{"compound": "NiPtHf2Ge2", "space_group": "R3m, #160", "method": "DFT (r2SCAN)", "E_f [eV atom⁻¹]": -0.93}
{"compound": "hafnium monoxide", "space_group": "P-62m, #189", "system": "-3% uniaxial strain along [11-20]", "method": "r2SCAN-L", "calculated band-gap energy [eV]": 0.26}
{"compound": "Ga2Tl2Se3S", "space_group": "Fmm2, #42", "method": "DFT (r2SCAN)", "mean atomic volume [Å³/atom]": 26.1}
{"compound": "Ga2Pd9Ta", "space_group": "P4/mmm, #123", "method": "hybrid DFT (HSE06)", "calculated band-gap energy [eV]": 0.00}
{"compound": "GaAlAg2O4", "space_group": "P2/m, #10", "method": "DFT (PBEsol)", "average electron effective mass [mₑ]": 0.41}
{"compound": "CeAg2N2", "space_group": "P-3m1, #164", "method": "hybrid DFT (HSE06)", "remark": "doubtful", "calculated minimum direct band gap [eV]": 0.899}
{"compound": "Fe2MnSi3", "space_group": "Cmmm, #65", "method": "hybrid DFT (HSE06)", "remark": "doubtful: it includes the strain energy of another functional's geometry", "E_f [eV atom⁻¹]": 0.06}
{"compound": "SrSb2O4", "space_group": "R-3m, #166", "method": "M08-HX", "calculated band-gap energy [eV]": 4.91}